Calculated properties

Crystal  System  Functional  Remark  Binding energy Eb of the zirconium 3d5/2 level with respect to the vacuum level of the surface without adsorbates (calibrated to one measured line) [eV]
bare monoclinic ZrO2(-111)  surface Zr atom (bonded to 6 O, and to Cl of the adsorbate; 0.9 Å below the adsorbate-free surface's top heavy atom; one of 2 alike) beside intact adsorbed SiCl4, coverage 0.75 per nm²  HSE06 ΔSCF on r2SCAN+rVV10 geometries  its lab check passed, but had no case like this; its calibration, in a metal, may not carry over; at best metastable, as a reacted form is lower; less sure for a transition metal in a compound  186.89
α-quartz SiO2(10-10) (vicinal silanol density 7.6 nm⁻²)  Zr atom (bonded to 4 Cl, and to O of the surface) of intact adsorbed ZrCl4, θ = 0.76 nm⁻²  HSE06 ΔSCF on r2SCAN+rVV10 geometries  its lab check passed, but had no case like this; its calibration, in a metal, may not carry over; less sure for a transition metal in a compound  188.44